Calculations on LaO (P4/nmm) with DFT (r2SCAN) yield a r2SCAN resistivity of a square wire of width 8 nm at 300 K of 41.9 μΩ cm.
With DFT (r2SCAN), we obtain for zirconium diarsenide (P4/nmm, #129) a r2SCAN resistivity of a square wire of width 8 nm at 300 K of 34.7 μΩ cm.
Calculations on ZrNbB4 (P6/mmm, #191) with DFT (r2SCAN) yield a r2SCAN resistivity of a square wire of width 8 nm at 300 K of 16.6 μΩ cm.
Calculations on ScWTcOs (P4/nmm, #129) with DFT (r2SCAN) yield a r2SCAN resistivity of a square wire of width 8 nm at 300 K of 36.2 μΩ cm.
With DFT (r2SCAN), we obtain for CaRu2As2 (I4/mmm, #139) a r2SCAN resistivity of a square wire of width 8 nm at 300 K of 31.6 μΩ cm.
Calculations on HfTi2Os3 (P4/mmm, #123) with DFT (r2SCAN) yield a r2SCAN resistivity of a square wire of width 8 nm at 300 K of 26.7 μΩ cm.
With DFT (r2SCAN), we obtain for LaMgSiB3 (I4/mmm, #139) a r2SCAN resistivity of a square wire of width 8 nm at 300 K of 39.0 μΩ cm.
With DFT (r2SCAN), we obtain for Sc3Ir3SnP2 (P-62m, #189) a r2SCAN resistivity of a square wire of width 8 nm at 300 K of 17.1 μΩ cm.
With DFT (r2SCAN), we obtain for ScAlGe (Cmcm) a r2SCAN resistivity of a square wire of width 8 nm at 300 K of 31.1 μΩ cm.
Calculations on ThZr2B6 (P6/mmm, #191) with DFT (r2SCAN) yield a r2SCAN resistivity of a square wire of width 8 nm at 300 K of 31.9 μΩ cm.
Calculations on Sr2Au (I4/mmm, #139) with DFT (r2SCAN) yield a r2SCAN resistivity of a square wire of width 8 nm at 300 K of 26.1 μΩ cm.
Calculations on Ca3AlN (Pm-3m) with DFT (r2SCAN) yield a r2SCAN resistivity of a square wire of width 8 nm at 300 K of 32.3 μΩ cm.
With DFT (r2SCAN), we obtain for CaSiH (Cmcm, #63) a r2SCAN resistivity of a square wire of width 8 nm at 300 K of 26.6 μΩ cm.
With DFT (r2SCAN), we obtain for LiMg2Ga (Fm-3m, #225) a r2SCAN resistivity of a square wire of width 8 nm at 300 K of 58.3 μΩ cm.
Calculations on D023 HfAl3 (I4/mmm) with DFT (r2SCAN) yield a r2SCAN resistivity of a square wire of width 8 nm at 300 K of 26.5 μΩ cm.
With DFT (r2SCAN), we obtain for potassium hexaboride (Pm-3m, #221) a r2SCAN resistivity of a square wire of width 8 nm at 300 K of 28.0 μΩ cm.
Calculations on AcNiSi3 (I4mm, #107) with DFT (r2SCAN) yield a r2SCAN resistivity of a square wire of width 8 nm at 300 K of 22.3 μΩ cm.
With DFT (r2SCAN), we obtain for LaNiAl4 (Cmcm, #63) a r2SCAN resistivity of a square wire of width 8 nm at 300 K of 27.8 μΩ cm.
With DFT (r2SCAN), we obtain for MgNiZnSi (P63mc, #186) a r2SCAN resistivity of a square wire of width 8 nm at 300 K of 20.4 μΩ cm.
With DFT (r2SCAN), we obtain for YbPdSn2 (Cmcm, #63) a r2SCAN resistivity of a square wire of width 8 nm at 300 K of 33.4 μΩ cm.
Calculations on MgIr3Al2 (Cmmm, #65) with DFT (r2SCAN) yield a r2SCAN resistivity of a square wire of width 8 nm at 300 K of 11.7 μΩ cm and an electronic contribution to the thermal conductivity at 300 K of 375 W m-1 K-1.
With DFT (r2SCAN), we obtain for Pd2Be (I4/mmm, #139) a r2SCAN resistivity of a square wire of width 8 nm at 300 K of 10.8 μΩ cm.
With DFT (r2SCAN), we obtain for Li4TaB4 (P-3m1, #164) a r2SCAN resistivity of a square wire of width 8 nm at 300 K of 18.9 μΩ cm.
With DFT (r2SCAN), we obtain for LiNiGa2 (Fm-3m, #225) a r2SCAN resistivity of a square wire of width 8 nm at 300 K of 16.4 μΩ cm.
With DFT (r2SCAN), we obtain for ScRhPd2H2 (I4/mmm, #139) a r2SCAN resistivity of a square wire of width 8 nm at 300 K of 42.6 μΩ cm.
Calculations on CoSn-type NiIn with DFT (r2SCAN) yield a r2SCAN resistivity of a square wire of width 8 nm at 300 K of 8.4 μΩ cm.
With DFT (r2SCAN), we obtain for CaIrH3 (Pm-3m, #221) a r2SCAN resistivity of a square wire of width 8 nm at 300 K of 4.2 μΩ cm.
Calculations on RaAl4 (I4/mmm, #139) with DFT (r2SCAN) yield a r2SCAN resistivity of a square wire of width 8 nm at 300 K of 46.3 μΩ cm.
Calculations on zirconium monophosphide (R3m, #160) with DFT (r2SCAN) yield a r2SCAN resistivity of a square wire of width 8 nm at 300 K of 67.9 μΩ cm.
With DFT (r2SCAN), we obtain for MoSi2-type Hf2Cu a r2SCAN resistivity of a square wire of width 8 nm at 300 K of 47.2 μΩ cm.
With DFT (r2SCAN), we obtain for Mg2ZnIn (P4/mmm, #123) a r2SCAN resistivity of a square wire of width 8 nm at 300 K of 15.0 μΩ cm.
With DFT (r2SCAN), we obtain for LuCdIn2 (P4/mmm, #123) a r2SCAN resistivity of a square wire of width 8 nm at 300 K of 24.7 μΩ cm.